DFT results

At the HSE06-D3(BJ)//r²SCAN+rVV10 level, a neutral S atom on C's site in H-covered 4H-SiC(000-1) (0.98 nm² cell) (remark: includes a rearrangement of the surface; its k-points omit Γ, so the gap may be too wide) shows a calculated gap of the thin slab with its surface states (with S in the third atomic layer) of 1.34 eV, a highest occupied level of the slab (with S in the third atomic layer, relative to vacuum) of -1.83 eV, a lowest unoccupied level of the slab (with S in the third atomic layer, relative to vacuum) of -0.49 eV, a calculated gap of the thin slab with its surface states (with S in the fifth atomic layer) of 1.01 eV, a highest occupied level of the slab (with S in the fifth atomic layer, relative to vacuum) of -1.70 eV and a lowest unoccupied level of the slab (with S in the fifth atomic layer, relative to vacuum) of -0.69 eV.
At the LAK on r²SCAN geometries level, a Ga atom (bonded to 4 O at 1.83 to 1.91 Å) in amorphous indium gallium zinc oxide with an atomic ratio of In:Ga:Zn = 1:1:4 (undefected host, quenched structure no. 2) (remark: such values missed their lab check; a learned potential made the glass) shows a ⁷¹Ga NMR quadrupolar coupling parameter C_Q of -9.4 MHz.
At the rev-vdW-DF2//r²SCAN+rVV10 level, the reaction H(g) → H(surface) on H/Ru(0001) with 23.8 H atoms nm⁻² adsorbed on the originally clean surface (0.76 nm^2 surface supercell) (remark: r2SCAN+rVV10 missed its lab check) shows a mean reaction energy between zero coverage and this coverage of -2.68 eV.
At the HSE06 on r²SCAN geometries level, SiGe (F-43m) with C on 3.12% of the Ge sites (7.3×10²⁰ cm⁻³) (ordered alloy, periodic array of neutral dopants, at the undoped r2SCAN lattice, no spin-orbit coupling) (remark: not checked against measurements) shows a ΔE<sub>VBM</sub> (doped minus undoped, host cores aligned) of -0.012 eV, a fraction of spectral weight preserved at the valence band edge of 96 %, a C character of the VBM of 1.1 %, a CBM energy of the doped crystal relative to the pristine CBM, after alignment at the host cores of -0.036 eV, a Bloch spectral weight of the CB edge of 90 % and a C character of the CBM of 1.6 %.